Relaxed structures from a DFT study of the aqueous oxidation of the Ge-H bond of GeH2(GeH3)-H (a cluster model of germanium) by ClO⁻; 3 further explicit waters, one-step oxidation

They can include metastable forms and fragments. Learned potentials proposed many of the starting structures.

The reactants' complex (1 Cl, 2 Ge, 12 H and 4 O atoms, charge -1, singlet), relaxed in B3LYP-D4 in a continuum of water:
19
pbc="F F F"
Ge 0.498 -1.878 -1.571
Ge 1.435 -1.278 0.593
H 2.102 0.111 0.543
O -1.079 1.651 0.209
Cl -2.079 3.019 0.047
O -2.652 -0.486 0.422
O 0.827 1.896 -1.642
O -0.011 1.734 2.648
H 0.087 -3.366 -1.577
H 1.545 -1.666 -2.685
H -0.746 -1.035 -1.909
H 0.349 -1.258 1.687
H 2.51 -2.308 1.002
H -2.059 0.315 0.324
H -2.349 -1.092 -0.27
H 1.524 1.285 -1.363
H 0.117 1.793 -0.944
H -0.409 1.704 1.729
H 0.39 0.859 2.759

The products' complex (1 Cl, 2 Ge, 12 H and 4 O atoms, charge -1, singlet), relaxed in B3LYP-D4 in a continuum of water:
19
pbc="F F F"
Ge 2.357 0.479 -1.746
Ge 2.121 -0.065 0.617
H -0.174 0.575 0.624
O 0.325 -0.211 0.963
Cl -3.738 -0.159 0.049
O -1.276 1.787 -0.016
O -1.865 -0.957 2.544
O -1.126 -1.797 -0.866
H 1.863 -0.697 -2.61
H 1.508 1.725 -2.069
H 3.829 0.775 -2.095
H 2.661 -1.449 1.016
H 2.681 1.021 1.561
H -2.099 1.242 -0.058
H -1.03 1.936 -0.942
H -1.005 -0.765 2.109
H -2.518 -0.736 1.845
H -1.991 -1.373 -0.682
H -0.522 -1.333 -0.245
